DFT results

Calculations on the (001) surface plane of Pb₄CdS₅ (space group I4/m) (11.7 Å film) with HISS yield an ionisation energy of 5.11 eV.
Calculations on the (11-20) surface plane of IrCo₄Ag₃ (space group P3m1) (5.3 Å film) with PBEsol yield a magnetic moment per atom of 0.91 μ_B/atom.
With HSE06, we obtain for the (010) surface plane of BaAsF (space group C2/m) (8.9 Å film) a calculated band gap E_g of 0.74 eV.
Calculations on NbRu₃Ni₂Al₄ (space group Amm2) with r²SCAN+rVV10 yield a formation energy from the elements of -0.64 eV per atom.
Calculations on a neutral vacancy on the oxygen sublattice (site 3 of 4) in monazite LaPO₄ (24-atom cell, from the pure elements) with r²SCAN+rVV10 yield an E_f of 5.08 eV.
Calculations on the (010) surface plane of PtPdIn (space group C2/m) (4.1 Å film) with HSE06 (remark: doubtful) yield an electronic density of states near the Fermi level (within about 0.2 eV) of 0.473 states/eV per atom.
With LDA, we obtain for the (110) surface plane of TaMo (space group Pmmm) (11.7 Å film) (remark: doubtful: it includes the strain energy of another functional's geometry) an E_surf of 3.49 J m-2.
Calculations on Au₆CuIn₃ (space group R-3) with r²SCAN yield an a-axis length of 11.89 angstrom and a c-axis length of 9.270 angstrom.
Calculations on the (10-10) surface plane of Zr₃Ir₂AuAl₃ (space group P-62m) (6.3 Å film) with HSE06 yield a work function Φ of 4.07 eV.
With PET-OMAD-S (machine-learned potential), we obtain for a cadmium atom occupying a zinc lattice site (site 2 of 3) in Ca₆Zn₅Ga (space group C2/m) (1 in 15) a substitutional energy of -0.22 eV.
Calculations on In substituting for Sn in Zr5ZnSn3 (space group P63/mcm) (1 in 12) with rVV10 (remark: doubtful: it includes the strain energy of another functional's geometry) yield a substitutional energy of 0.75 eV.
With MGGAC, we obtain for HfZr₂TiS₈ (space group Pm) a calculated E_g^dir of 1.230 eV.
Calculations on the (11-20) surface plane of RbEuS₂ (space group R-3m) (6.2 Å film) with HSE06 (remark: doubtful) yield an electron affinity of 3.74 eV.
Calculations on LaZnAl (space group C2/m) with r²SCAN+D3(BJ) yield an average volume per atom of 22.6 Å³/atom.
With LDA, we obtain for VCrCl₄I₂ (space group C2/m) (remark: not the ground state) an average volume per atom of 24.8 Å³/atom.
Calculations on the (100) surface plane of Mg₂Rh₂Al (space group P4/mbm) (12.6 Å film) with HSE06 yield a work function Φ of 3.45 eV.
Calculations on a gold atom occupying a zinc lattice site (site 2 of 5) in Ca₂NiZn₇ (space group C222) (1 in 21) with HISS (remark: doubtful) yield an electronic density of states near the Fermi level (within about 0.4 eV) of 0.330 states/eV per atom.
Calculations on a neutral Sc vacancy (site 3 of 3) in Sc5Ru4Ga (space group P4/mmm) (40-atom cell, from the pure elements) with PBEsol yield an E_f of 3.43 eV.
With r²SCAN, we obtain for the (110) surface plane of Co₂Ni (space group I4/mmm) (3.4 Å film) a magnetic moment per atom of 1.56 μ_B/atom.
Calculations on tetragonal YNbO₄ with HSE06 yield a calculated band gap E_g of 5.45 eV. Experiment gives YNbO4 (C2/c) an optical gap of 4.4 eV (luminescence excitation spectrum).
With LDA, we obtain for the (100) surface of BaS3 (space group Aea2) (10.3 Å film) an E_surf of 0.36 J m-2.
Calculations on SrGaSb (space group Pnma) with r²SCAN yield a formation energy from the elements of -0.80 eV per atom.
With MS1, we obtain for an aluminum atom occupying a magnesium lattice site (14-fold site) in BaMg₆Sn₂ (space group P4/mmm) (1 in 24) (remark: doubtful: it includes the strain energy of another functional's geometry) a substitutional energy of 0.24 eV.
With GAM, we obtain for Cs₂ZnSnTe₂Se₂ (space group C2) a formation energy from the elements of -0.64 eV per atom.